Simulation summary

r2SCAN run on low-density amorphous InGaZnO₄ (5.24 g/cm³), Zn atom (neighbours O at 1.92, 1.95, 1.95 and 2.20 Å; nearest metal Zn at 2.83 Å), pristine structure from quench run 8 (remark: not checked against measurements; a learned potential made the glass) finished: initial-state zinc 1s core-electron binding energy minus its mean value in the film without defects = 0.00 eV
r2SCAN run on wurtzite GaN (P63mc), interstitial Pt, in its lowest form at each charge (remark: not checked against measurements) finished: trap level Et − Ev (+/0) = 0.74 eV, pressure coefficient of the (+1/0) transition level relative to the valence band maximum = -3 meV/GPa, d[EC − ε(+1/0)]/dP = 38 meV/GPa